Within hybrid DFT (HSE06), Cd2Zn2Te3Se (space group C2) is found to have a calculated energy band gap of 1.72 eV. Within hybrid DFT (HSE06), defect chalcopyrite cadmium indium telluride is found to have a calculated energy band gap of 1.66 eV. In the lab, it shows a band gap of 1.15 eV (293 K, indirect, unpolarized, optical absorption). Within r2SCAN0, Be31FeO32 (beryllium iron oxide) (space group Fmm2) is found to have a calculated energy band gap of 5.65 eV. Within hybrid DFT (HSE06), ordered Ga0.2Al0.8Sb (space group Imm2) is found to have a calculated energy band gap of 1.57 eV. Experimentally, Ga0.2Al0.8Sb (alloy, F-43m) has a band gap of 1.49 eV (300 K, cast ingot, p-type 8.6e17 to 2.8e18 cm-3, optical). Within DD-r2SCANH with spin-orbit coupling, Sr2MgGe2O7 (space group P-421m) is found to have a calculated energy band gap of 7.41 eV. RhZr7O16 (rhodium zirconium oxide) (space group P1) was studied in DFT (r2SCAN), where its calculated energy band gap equals 0.65 eV. colquiriite-type LiCaGaF6 was studied in DD-r2SCANH with spin-orbit coupling, where its calculated energy band gap equals 13.06 eV. Within r2SCAN+rVV10, Pb6SiO8 (space group F-43m) is found to have a calculated energy band gap of 2.46 eV.